Formula & Symmetry & System & Method & Remark & Result \\
\hline
amorphous ternary oxide containing indium and gallium in a mole ratio of 2 to 1 & - & In atom (bonded to 6 O; 3.16 Å from the defect) at an O vacancy holding one H (charge +1; as H on metal; the missing O was bonded to 2 In and 1 Ga; nearest metals Ga at 1.9 Å, In at 2.3 Å, In at 2.6 Å, In at 3.2 Å and In at 3.4 Å) & r2SCAN & such values missed their lab check, which had only other elements; a learned potential made the glass & indium-115 quadrupolar coupling C_Q 303 MHz; η (EFG) 0.27 \\
a regular La-O bond near the interface of amorphous La2O3 on amorphous HfO2 & - & 0.9 Å into the amorphous HfO2 from interface 1, total charge 0, reaction: La-O + H2 → La-H + H-O & HISS + transition-state theory with a kT/h prefactor & one path at one site in one model; the H2 is bound to the site; not checked against measurements & log10 of the ZPE-corrected forward rate constant in s⁻¹ at 125 °C 7.2; log10 of the ZPE-corrected forward rate constant in s⁻¹ at 400 °C 9.8; zero-point-corrected log10 of the reverse reaction rate in s⁻¹ at 125 °C 8.6; zero-point-corrected log10 of the reverse reaction rate in s⁻¹ at 400 °C 10.6 \\
HfSiO4 & I41/amd & Ti on Hf's site, charge -1, spin 1/2, about D2d symmetry, nucleus: O with 1 Si at 1.61 Å, 1 Ti at 2.12 Å and 1 Hf at 2.20 Å, 2.12 Å from the atom with the most spin, mean of 4 alike & r²SCAN on HSE06 geometries & in a test radical the isotropic part was over 25% off the all-electron value & ¹⁷O hyperfine coupling (A_xx + A_yy + A_zz)/3 2.90 MHz; anisotropic part b of the ¹⁷O hyperfine interaction (A∥ = a_iso + 2b) -1.66 MHz \\
aqueous oxidation of the Si-Si bond of SiH3-SiH3 (a cluster model of silicon) by H2O2 with H3O⁺ & - & 3 extra explicit H2O, preassociated etchant at 1 mol/L, concerted oxidation & ωB97M-V/SMD//B3LYP-D4 & this method missed its lab check & gas-phase electronic contribution to the activation free energy at 25 °C 118.2 kJ/mol; continuum solvation contribution to the Gibbs energy of activation at 25 °C -35.0 kJ/mol; contribution of the zero-point energy change to the free energy of activation at 25 °C 1.5 kJ/mol; thermal enthalpy term ΔH‡_therm of the Gibbs energy of activation at 25 °C -1.1 kJ/mol; entropic component of the activation free energy (−TΔS, 25 °C) 49.0 kJ/mol \\
Ir(C3H4N2)(H2O)5³⁺ (aq) & - & octahedral, singlet, ligand bound by 1 ring N, protonated at ring N; ligand, in any protonation state: imidazole & B3LYP-D4/C-PCM with no outer waters & - & O–H distance for the bond involving the most positive hydrogen atom 0.975 Å; vibrational ZPE 539.5 kJ/mol; number of atoms coordinated to Ir 6 \\
amorphous mixed oxide of indium, gallium and zinc in the atomic proportions 4:1:1 & - & O atom (of a hydroxyl; neighbours Zn at 2.06 Å (which has 4 O), Zn at 2.18 Å (4 O), In at 2.35 Å (6 O); H at 0.969 Å; 0.97 Å from the defect) at an O vacancy holding two H (charge +2; as one H on metal and a hydroxyl; the missing O was bonded to 3 In and 1 Zn; nearest metals In at 2.1 Å, In at 2.3 Å, Zn at 2.3 Å, In at 2.6 Å and Ga at 3.3 Å) & r²SCAN ΔSCF & a learned potential made the glass; without the cell's charged background, about 0.2 eV higher per unit of positive charge & oxygen 1s core-level binding energy minus its mean value in the film without defects 1.96 eV \\
protolytic elimination of HCl from W(CH3O)Cl4 + CH3OH to form W(CH3O)2Cl3 in the gas phase & - & - & transition-state theory with Eckart tunneling on PBE0-D3(BJ)//ωB97X-D3(BJ) & the same calculation in ωB97M-V missed its lab check on rates; overstated, as the saddle lies below the reactants; strong spin-orbit coupling is left out & log10 of the high-pressure-limit rate constant (cm³ molecule⁻¹ s⁻¹) at 100 °C -12.5; log10 of the high-pressure-limit rate constant (cm³ molecule⁻¹ s⁻¹) at 200 °C -13.0; log10 of the high-pressure-limit rate constant (cm³ molecule⁻¹ s⁻¹) at 300 °C -13.3; log10 of the high-pressure-limit rate constant (cm³ molecule⁻¹ s⁻¹) at 400 °C -13.4 \\
non-crystalline InGaZnO4 & - & O atom (bonded to 2 In and 2 Ga; 2.86 Å from the defect) (the lower in coupling of 2 such) at an O vacancy with one H 3.5 Å away (charge -1; as H on metal; the missing O was bonded to 3 In and 1 Zn; the metals nearest to the vacant site are Zn at 1.5 Å, Zn at 1.7 Å, Zn at 1.8 Å, Zn at 2.4 Å and Zn at 3.2 Å) & r2SCAN & such values missed their lab check; a learned potential made the glass; metals trap two of the electrons, and in HSE06 such forms are almost never as stable as charge +1; includes a lasting rearrangement of the glass & NQCC C_Q for ¹⁷O -3.08 MHz; η (EFG) 0.84 \\
α-Al2O3 & R-3c & C on O's site next to La on Al's site, charge -1, spin 1/2, about C1 symmetry, nucleus: O with 3 Al at 1.80 to 1.93 Å and 1 La at 2.19 Å, 4.26 Å from the atom with the most spin & r²SCAN on HSE06 geometries & - & ¹⁷O quadrupolar coupling constant C_Q 3.52 MHz; integrated spin magnetization in the atom's Voronoi volume 0.015 electrons \\
O vacancy near the interface of HfO2/SiO2 on Si(001) (model 2) & - & 2.6 Å into the amorphous SiO2 from interface 1, the upper (001) face of Si against SiO2, total charge 0, reaction: Si-Si + H2O → Si-OH + H-Si & r²SCAN+rVV10 + transition-state theory with a kT/h prefactor & one path at one site in one model; may include a change elsewhere in the stack; not checked against measurements & log10 of the ZPE-corrected forward rate constant in s⁻¹ at 125 °C 1.0; log10 of the ZPE-corrected forward rate constant in s⁻¹ at 400 °C 6.1; zero-point-corrected log10 of the reverse reaction rate in s⁻¹ at 125 °C -31.4; zero-point-corrected log10 of the reverse reaction rate in s⁻¹ at 400 °C -13.1 \\
the reaction CoH(PF3)4* → Co(PF3)4* + H* on Co/Si-terminated CoSi(100) precovered with 12.8 Si per nm² & - & 1.56 nm² cell & r²SCAN+rVV10//rev-vdW-DF2 & the same calculation in rev-vdW-DF2 missed its lab check on clean surfaces' barriers; no saddle was found on the path; the slab's lower magnetic state isn't used & maximum energy along the proposed reaction path, relative to the adsorbed reactant 0.70 eV; energy at the proposed path's maximum minus that of the non-interacting adsorbed products 1.79 eV; apparent activation energy along the proposed path, relative to the reactant in the gas phase 0.00 eV \\
an O vacancy holding one H in amorphous In-Y oxide (In:Y = 5:1) & - & charge +1, with H bonded to In at 1.83 Å, In at 1.88 Å, and 2.46 Å from the nearest O & r2SCAN & a learned potential made the glass; this method's wavenumbers just missed their lab check & highest harmonic vibrational frequency of H 1560 1/cm; Q_B(H) -0.42 e \\